supported Co2 cluster on SiO2(101) in the α-cristobalite phase, terminated with 4.9 Si-H groups/nm² by r2SCAN+rVV10 (remark: this method missed its lab check; reactions weren't searched for, so a lower one may exist) -> energy of a form that breaks surface bonds, relative to the lowest intact form -0.45 eV
4-atom Pd cluster on CH3-covered Si(111) with full coverage of one CH3 on each top-layer Si atom by r2SCAN+rVV10 (remark: this method missed its lab check; reactions weren't searched for, so a lower one may exist) -> energy of a form that breaks surface bonds, relative to the lowest intact form 0.34 eV